Calculated properties

LiNi2Si (Fm-3m) / LDA / electronic density of states near the Fermi level (within about 0.2 eV) 0.563 states/eV per atom / mean Fermi speed 5.277 10⁵ m/s
Li2CN2 (lithium carbodiimide) (I4/mmm), applied [100]–[001] shear of +3.6% / PBEsol / frequency of the lowest Γ-point optical mode (negative values denote imaginary frequencies) 284.8 1/cm / lattice thermal conductivity perpendicular to the c axis at 300 K 16.77 W/(m K)
AuAg2Ga (P-6m2) / PET-OMat-S (machine-learned potential) / frequency of the lowest Γ-point optical mode (negative values denote imaginary frequencies) 45.87 1/cm
HfNiGe (F-43m) / PBEsol / average electron effective mass 0.60 m0